DFT results

LDA gives PbO (space group P63mc) a lowest optical phonon at the zone centre (negative if imaginary) of 22.46 cm⁻¹. rVV10 gives Ga2SeTe2 (space group R-3m, no. 166) (at the lattice parameters of Sb2SeTe2) a lowest optical phonon at the zone centre (negative if imaginary) of -121.7 cm⁻¹. r2SCAN gives PtRh3 (space group Cmmm, no. 65) (at the lattice parameters of PtPd3) a lowest optical phonon at the zone centre (negative if imaginary) of 107.0 cm⁻¹. PBEsol gives VMoN (space group P4/nmm, no. 129) a lowest optical phonon at the zone centre (negative if imaginary) of 151.9 cm⁻¹. r²SCAN+rVV10 predicts that Ti2W3S4Se6 (space group P3m1, no. 156) has a lowest optical phonon at the zone centre (negative if imaginary) of 13.48 cm⁻¹. r2SCAN gives Ca2BiSbO6 (space group R-3, no. 148) (at 2 GPa) a lowest optical phonon at the zone centre (negative if imaginary) of 126.0 cm⁻¹, a mean electronic relative permittivity of 4.491, a long-wavelength refractive index (mean over directions) of 2.119 and a birefringence (extraordinary less ordinary index) of -0.104. PBEsol gives TiCr2SiC4 (space group P3m1, no. 156) a lowest optical phonon at the zone centre (negative if imaginary) of 124.2 cm⁻¹. HSE06 gives MnNi3Ga2 (space group P-3m1, no. 164) (remark: doubtful) a lowest optical phonon at the zone centre (negative if imaginary) of -38.35 cm⁻¹. PET-OMat-S+D3(BJ) (machine-learned potential) gives GaAsSSe3 (space group P1, no. 1) a lowest optical phonon at the zone centre (negative if imaginary) of 50.12 cm⁻¹. PET-OMAD-S (machine-learned potential) predicts that MgCd2HgS4 (space group I-42m, no. 121) has a lowest optical phonon at the zone centre (negative if imaginary) of 42.32 cm⁻¹, a mean lattice thermal conductivity at 300 K of 2.632 W/(m K), a lattice thermal conductivity across the c axis at 300 K of 2.866 W/(m K), a lattice thermal conductivity along the c axis at 300 K of 2.165 W/(m K) and a mean lattice thermal conductivity at 300 K with a single isotope of each element of 2.662 W/(m K). r2SCAN predicts that SrSnSeO6 (space group P312, no. 149) has a lowest optical phonon at the zone centre (negative if imaginary) of 127.8 cm⁻¹, a mean electronic relative permittivity of 3.330, a long-wavelength refractive index (mean over directions) of 1.825 and a birefringence (extraordinary less ordinary index) of -0.172. SevenNet-0+D3(BJ) (machine-learned potential) predicts that Zn2SnSiO6 (space group R3, no. 146) has a lowest optical phonon at the zone centre (negative if imaginary) of 116.3 cm⁻¹.